| formula | symmetry | theory | cell volume per atom [Å3/atom] |
|---|---|---|---|
| Ni₂CuAl₃ | P2/m | DFT (r2SCAN) | 12 |